Q: What does one-shot HSE06 on r2SCAN+rVV10 orbitals and geometries give for an unsupported (101) nanosheet comprising 5 cationic layers of t-HfO2 (P42/nmc) (indices for (a, b, c) = (3.6, 3.6, 5.2) Å, 4 H2O(ads) per 45 Å² on each side) (remark: not checked against measurements; it may have no barrier to the lower form; some molecules are loosely bound and turn easily; sensitive to the arrangement of H; only metastable)?
A: The ΔIP vs. bare film (bulk VBM reference, mean of both surfaces) is -1.30 eV.